Computed values

Ge4S5 (P-3m1) was studied in r2SCAN+rVV10, where its cell volume per atom equals 19.5 Å³ per atom. Within r2SCAN, at 300 K with vibrations, the Cu-Ag compound Cu3Ag (P4/nmm) is found to have a phonon-corrected volume V at 300 K from the r2SCAN meta-GGA of 13.15 Å³ per atom. The (11-20) surface of Zn(OH)2·H2O (P31c) was studied in DFT-r2SCAN, where its γ_surf equals 0.33 J/m^2. Within Boltzmann equation in PET-MAD, on a structure that the potential relaxed and DFT didn't, InCsSeBr2O3 (P-1) (temperature: 300) is found to have an isotropic average of the lattice thermal conductivity κ_l at 300 K from MLP-based BTE calculations of 0.45 W m-1 K-1, a maximum directional lattice thermal conductivity κ_lat at T = 300 K (BTE with MLIP force constants) of 0.69 W m-1 K-1, a lowest directional lattice thermal conductivity at 300 K from the Boltzmann transport equation with a machine-learning interatomic potential of 0.32 W m-1 K-1, a κ_L anisotropy (max/min) at 300 K from the phonon BTE with an ML potential of 2.15, an orientation-averaged phonon thermal conductivity at 300 K excluding phonon-isotope scattering (BTE with MLIP force constants) of 0.45 W m-1 K-1 and an average fractional linewidth Γ/ω at T = 300 K from the phonon BTE with an ML potential of 5.99 %. Within DFT-r2SCAN, the lithium gold germanide LiAu2Ge (Fm-3m) is found to have a formation energy of -0.26 eV/atom. Within MPB, on r2SCAN+rVV10 with the gap of HSE06, the lutetium zirconium sulfide Lu2ZrS5 (C2/c) is found to have a min. wavelength for anomalous dispersion (negative β_2) in a waveguide of 809 nm. Within DFT-r2SCAN, the (3 2 1) surface of Nb12Ge3Sb (Fm-3) is found to have a γ_surf of 2.10 J/m^2. Within Meep, on r2SCAN with the gap of HSE06, Ga2SrBa4Li2P4H2S2 (P2_1/c) is found to have an extinction ratio of the wire-grid polariser at a wavelength of 248 nm of 39.8 dB and a wire-grid transmission for the passed polarisation at 248 nm of 43 %. Li2Si2O5 (Imm2) was studied in DFT-r2SCAN, where its mean sound velocity (Debye average) equals 3.99 km/s, its fastest elastic wave speed in any crystal direction equals 11.17 km/s, its min. single-crystal sound speed (all directions) equals 1.91 km/s, its polycrystalline acoustic impedance equals 18.0 MRayl and its Cahill's glass limit of the phonon thermal conductivity at 300 K equals 1.34 W m-1 K-1. Within DFT-r2SCAN, the scandium selenide ScSe2 (C2/m) is found to have a modulus of rigidity of 30 GPa and an E-modulus of 79 GPa. K2NaSbSe2S2 (Fmm2) was studied in DD-r2SCANH with spin-orbit coupling, where its calculated band gap E_g equals 3.39 eV. simple cubic Bi was studied in r2SCAN+rVV10, where its crystallographic density D_x equals 10.27 g/cm³, its E_coh equals 2.49 eV/atom and its DOS(E_F) equals 0.525 per eV per atom. As measured, Bi (R-3m) has a cohesive energy of 49.7 kcal/mol (heat of atomization). As measured, Bi (rhombohedral, R-3m) has a density of 9.8 g/cm³ (298 K).